formula  symmetry  theory  remark  mixing energy relative to Se and S in the P3121 structure [meV atom⁻¹]
triclinic Se2S  P1, no. 1  PBE+D3(BJ)  doubtful  27.15
monoclinic selenium monosulfide (SeS)  P2, no. 3  LDA  doubtful: the cell and its end members may not have kept one structure  36.17
monoclinic SeS5  C2, no. 5  PET-OMAD-S (machine-learned potential)  doubtful: it includes the strain energy of another functional's geometry  14.24
monoclinic selenium disulphide (SeS2)  C2, no. 5  PBE+D3(BJ)  -  22.92